the iridium germanide IrGe (R-3m, #166) was studied in PET-OMAD-S (machine-learned potential), where its lowest zone-centre optic mode frequency (negative when imaginary) equals 88.62 cm-1.

NiAs-type IrSn (P63/mmc) (+0.5% biaxial strain in the (11-20) plane) was studied in optB88-vdW, where its lowest zone-centre optic mode frequency (negative when imaginary) equals 92.54 cm-1.

Within PBEsol, SrTa2Pt2 intermetallic (I4/mmm, #139) is found to have a lowest zone-centre optic mode frequency (negative when imaginary) of 102.7 cm-1, a phonon-induced electrical resistivity parallel to the basal plane at 300 K of 18.48 micro-ohm cm, a ρ_c (phonon-limited, 300 K) of 16.62 micro-ohm cm, an electron-phonon interaction constant lambda of 0.272 and a mean free path l_e of conduction electrons at 300 K of 9.778 nm.

the zirconium tantalum silicide ZrTaSi (P-62m, #189) was studied in PBEsol, where its lowest zone-centre optic mode frequency (negative when imaginary) equals -59.51 cm-1.

the gold vanadium telluride Au3VTe4 (P-43m, #215) (lattice fixed to that of Ag3VTe4) was studied in HSE06, where its lowest zone-centre optic mode frequency (negative when imaginary) equals 35.85 cm-1.

HgRh2NiC (P4/mmm) was studied in PBEsol, where its lowest zone-centre optic mode frequency (negative when imaginary) equals 90.21 cm-1.

Within r2SCAN, Ca3SnF2 (Cmcm) (+1.6% biaxial strain in the (001) plane) is found to have a lowest zone-centre optic mode frequency (negative when imaginary) of 56.52 cm-1, an average high-frequency dielectric constant of 9.142 and a directionally averaged long-wavelength refractive index of 3.023.

Within PBEsol, the potassium rubidium thallium oxide KRbTl2O2 (Cm, #8) (biaxially strained by -0.8% in the (010) plane) is found to have a lowest zone-centre optic mode frequency (negative when imaginary) of 50.43 cm-1, an average high-frequency dielectric constant of 5.147 and a directionally averaged long-wavelength refractive index of 2.269.

Within r2SCAN+D3(BJ), the gold fluoride AuF2 (Cmce, #64) (+2% axial strain along [001] at fixed cross-section) is found to have a lowest zone-centre optic mode frequency (negative when imaginary) of -110.0 cm-1.

ordered Pd4Sn0.5Ge0.5 (C2/m, #12) was studied in PBEsol, where its lowest zone-centre optic mode frequency (negative when imaginary) equals 64.64 cm-1.

Ba2MgIn3 intermetallic (Cm, #8) (under 1 GPa) was studied in MACE-MPA-0 (machine-learned potential), where its lowest zone-centre optic mode frequency (negative when imaginary) equals 56.14 cm-1.

CdZn3SeTe3 (Amm2, #38) (biaxially strained by +1% in the (010) plane) was studied in r2SCAN, where its lowest zone-centre optic mode frequency (negative when imaginary) equals 39.74 cm-1.